First-principles data

Compound, Symmetry, Case, Method, off-diagonal share of the phonon thermal conductivity at room temperature in an HSE06 BTE calculation with the mass of one atomic species changed [%], "Proportion of heat-carrying phonon scattering due to 4-phonon interactions at room temperature (Peierls-Boltzmann equation, HSE06 hybrid functional, one element assigned a different mass) [%]", "MFP above which phonons carry half of the heat at room temperature (HSE06 Boltzmann transport, mass of one element altered) [nm]", "Lattice thermal conductivity along the a axis at room temperature from the Boltzmann transport equation using HSE06, with the mass of one element altered [W/m-K]", "κ_L along b at room temperature (BTE, HSE06, one element's mass modified) [W/m-K]", "κ_ph parallel to c at room temperature from the Peierls–Boltzmann equation at the HSE06 level, with one element assigned a different mass [W/m-K]"
BCu2GaS4, "I-4, no. 82", "temperature: 300, mass of: B, mass: 69.7", "Boltzmann equation in the hybrid HSE06, with B's mass set to 69.7", 2.36, 8.8, 102.8, 5.94, 5.94, 6.57
ordered Ga0.5Al0.5As0.5P0.5, "R3m, no. 160", "temperature: 300, grain: 20, mass of: P, mass: 74.9", "Boltzmann equation in the hybrid HSE06, with P's mass set to 74.9", 0.14, 10.0, 184.9, 49.13, 49.13, 43.40
BCa3O3P, "P6_3/mmc, no. 194", "temperature: 300, mass of: Ca, mass: 87.6", "Boltzmann equation in the hybrid HSE06, with Ca's mass set to 87.6", 9.59, 8.3, 24.2, 2.22, 2.22, 2.73
barium zirconium borate (BaZr(BO3)2), "R-3c, no. 167", "temperature: 300, mass of: Zr, mass: 178.5", "Boltzmann equation in the hybrid HSE06, with Zr's mass set to 178.5", 14.90, 27.0, 8.9, 2.37, 2.37, 1.85